monoclinic HfO2 (space group P21/c), S on O's site, charge -1, spin 1/2, on the O site with 3 Hf at a mean 2.08 Å, about C1 symmetry, nucleus: Hf with 7 O at 2.05 to 2.24 Å, 3.31 Å from the atom with the most spin by PBEsol on HSE06 geometries (remark: hardly checked against measurements for such a metal; the orbital term is left out, and may be large; the isotropic part lacks core polarization) → isotropic component of the ¹⁷⁷Hf hyperfine tensor 9.61 MHz, ¹⁷⁷Hf anisotropic hyperfine parameter b (A∥ = a + 2b) -0.89 MHz
hafnon (hafnium silicate), O vacancy, charge -3, spin 1/2, about Cs symmetry, nucleus: Hf with 6 O at 2.20 to 2.74 Å, 1 Si at 2.53 Å and 1 Hf at 3.06 Å, with the most spin by r2SCAN on HSE06 geometries (remark: hardly checked against measurements for such a metal; the state is in doubt; the orbital term is left out, and may be large; the isotropic part lacks core polarization) → isotropic component of the ¹⁷⁷Hf hyperfine tensor -35.8 MHz, ¹⁷⁷Hf anisotropic hyperfine parameter b (A∥ = a + 2b) 9.07 MHz
HfZrO4 (HZO) (space group Pc, no. 7), interstitial N atom, polar orthorhombic phase, Hf and Zr in alternate (001) planes, charge 0, spin 1/2, about C1 symmetry, nucleus: Hf with 6 O at 2.06 to 2.24 Å and 1 N at 2.11 Å, 2.11 Å from the atom with the most spin by DFT-HSE06 (remark: the isotropic part lacks core polarization) → isotropic component of the ¹⁷⁷Hf hyperfine tensor 2.47 MHz, ¹⁷⁷Hf anisotropic hyperfine parameter b (A∥ = a + 2b) 2.09 MHz